DFT results

When Sc2PtZn2 (space group Cmmm) is calculated with DFT-r2SCAN, the hyperbolic window width is 0.00 eV and the interband ε2 averaged over 800–2500 nm is 30.
We ran DFT-r2SCAN on Ca₂Pt₂Zn₃ (space group C2/m) and found that its hyperbolic window width is 0.00 eV and its interband ε2 averaged over 800–2500 nm is 39.
We ran DFT-r2SCAN on Ir₃PdGa₄ (space group P4/mmm) and found that its hyperbolic window width is 0.00 eV and its interband ε2 averaged over 800–2500 nm is 32.
We ran DFT-r2SCAN on PrMgPt (space group P6̄2m) and found that its hyperbolic window width is 0.00 eV and its interband ε2 averaged over 800–2500 nm is 39.